Simulation summary

crystal & symmetry & case & method & remark & result \\
\hline
trigonal ordered Na$_{0.5}$Li$_{0.5}$VS$_2$ & P$\bar{3}$m1, No. 164 & - & rVV10 & - & bulk modulus 78 GPa \\
Nb5Ir7 & Pmm2 & +1.2% biaxial strain in the (001) plane & r2SCAN & - & calculated band gap 0.00 eV \\
tetragonal K$_2$GeClBr$_5$ & I4mm, No. 107 & - & TASK & - & calculated band gap 1.88 eV \\
tetragonal Ti$_2$Si$_3$C$_5$ & I$\bar{4}$m2, No. 119 & - & PBEsol & doubtful: the gap is so narrow that the bands may be inverted & mean electron mass 0.39 electron masses \\
triclinic CsTlIn$_2$ICl$_3$ & P1, No. 1 & P1 ordered phase, 45% dissimilar pairs & LAK & doubtful: it includes the strain energy of another functional's geometry & energy relative to the Pm order -14.25 meV/atom \\
tetragonal Ti-Ru-Rh compound Ti$_3$RuRh$_2$ & P4/mmm, No. 123 & - & MS-B86bl & - & energy of formation -0.80 eV per atom \\
orthorhombic Bi$_2$TeO$_6$ & Aea2, No. 41 & (001) biaxial strain, ε = +1.5% & HSE06 & - & calculated smallest direct gap 2.695 eV \\
tetragonal Ta-Ru compound Ta$_7$Ru & I4/mmm, No. 139 & - & PBEsol+DMFT & - & largest lasting moment of a d shell in the paramagnet 0.057 μB; largest instantaneous moment of a d shell 1.524 μB; mass enhancement of the quasiparticles 1.009 \\
rhombohedral calcium plutonium oxide (CaPuO$_4$) & R$\bar{3}$m, No. 166 & - & PBEsol+U & - & volume 12.7 Å³ per atom \\
ScNiZnAl & F-43m & - & HSE12 & - & bulk modulus 114 GPa \\
tetragonal La-Co-Al compound LaCoAl$_6$ & P4/mmm, No. 123 & - & PET-OMat-S (machine-learned potential) & without LO-TO splitting & top optical phonon 411 cm⁻¹ \\
hexagonal close-packed Ar & - & - & r²SCAN+D3(BJ) & - & volume 37.1 Å³ per atom \\